First-principles data

| compound | symmetry | system | method | result |
|---|---|---|---|---|
| Ba<sub>3</sub>MgIr<sub>2</sub>O<sub>9</sub>(10-10) surface | P6<sub>3</sub>/mmc, no. 194 | half a layer of Ba<sub>2</sub>Mg<sub>2</sub> termination above O | DFT-r2SCAN | outward shift δz of outer Ba atoms with respect to mid-slab -0.16 Å; outward shift δz of outer Mg atoms with respect to mid-slab -0.40 Å |
| CaAu2Ge2 | I4/mmm | (001) surface, ending in half a plane of Au over Ge | DFT-r2SCAN | outward shift δz of outer Au atoms with respect to mid-slab -0.68 Å |
| xenotime ytterbium(III) phosphate(100) surface | - | O termination above YbPO<sub>2</sub> | DFT-r2SCAN | outward shift δz of outer O atoms with respect to mid-slab -0.01 Å |
| melilite-type Na<sub>2</sub>ZnV<sub>2</sub>O<sub>7</sub>(101) surface | - | O (out of 3 O) termination above Na, 2 O (out of 3 O) and V | DFT-r2SCAN | outward shift δz of outer O atoms with respect to mid-slab 0.00 Å |
| Sc<sub>2</sub>Rh<sub>4</sub>InAl(001) surface | P4/mmm, no. 123 | half a layer of ScIn termination above 2 Rh | DFT-r2SCAN | outward shift δz of outer Sc atoms with respect to mid-slab -0.30 Å; outward shift δz of outer In atoms with respect to mid-slab -0.02 Å |
| BaY2CoO5 | Pnma | (100) surface, ending in 2 O over Y | r2SCAN+U | outward shift δz of outer O atoms with respect to mid-slab -0.12 Å |
| fluorite-type cobaltous fluoride(331) surface | - | half a layer of F termination above half a layer of Co, half a layer of F and F | r2SCAN+U | outward shift δz of outer F atoms with respect to mid-slab 0.06 Å |
| YbPd<sub>2</sub>Ge<sub>2</sub>(101) surface | I4/mmm, no. 139 | half a layer of Yb termination above Pd | DFT-r2SCAN | outward shift δz of outer Yb atoms with respect to mid-slab -0.41 Å |
| CrO(SeO<sub>4</sub>) | P-1, no. 2 | (100) surface plane, half a layer of O termination above Se, O, half a layer of O and O | DFT-r2SCAN | outward shift δz of outer O atoms with respect to mid-slab 0.01 Å |
| CoIrP(110) surface | F-43m, no. 216 | CoIrP termination above CoIrP | DFT-r2SCAN | outward shift δz of outer Co atoms with respect to mid-slab -0.08 Å; outward shift δz of outer Ir atoms with respect to mid-slab -0.06 Å; outward shift δz of outer P atoms with respect to mid-slab -0.01 Å |
| Cs<sub>2</sub>MnSnTe<sub>4</sub>(011) surface | Fddd, no. 70 | Cs termination above Te | r2SCAN+rVV10 | outward shift δz of outer Cs atoms with respect to mid-slab -0.23 Å |
| Ca<sub>2</sub>Pd<sub>2</sub>Al(001) surface | C2/c, no. 15 | half a layer of Al termination above Ca | DFT-r2SCAN | outward shift δz of outer Al atoms with respect to mid-slab -0.22 Å |